{"formula": "Mg(XeF2)2(AsF6)2", "sg": "Pbam", "xc": "r²SCAN+rVV10", "ΔE(VB1–VB2) [eV]": 0.00}
{"formula": "sodium terbium scandium selenide Na2TbScSe4", "sg": "P2/m", "xc": "r2SCAN", "ΔE(VB1–VB2) [eV]": 0.00}
{"formula": "scandium niobium selenide ScNb3Se6", "sg": "P63/mcm", "xc": "r2SCAN", "ΔE(VB1–VB2) [eV]": 0.22}
{"formula": "cesium gold phosphide Cs5AuP2", "sg": "P63/mmc", "xc": "r²SCAN+rVV10", "ΔE(VB1–VB2) [eV]": 0.06}